DFT results

Q: What does a collision-limit estimate on r2SCAN-D4//PBE0-D3(BJ) give for the gas-phase reaction Pt(CO)3(PH3) → Pt(CO)3 + PH3 (remark: not checked against measurements)?
A: The log10 of the upper limit to the high-pressure-limit rate constant (s⁻¹) at 200 °C is 10.1, the log10 of the upper limit to the high-pressure-limit rate constant (s⁻¹) at 300 °C is 11.4 and the log10 of the upper limit to the high-pressure-limit rate constant (s⁻¹) at 400 °C is 12.3.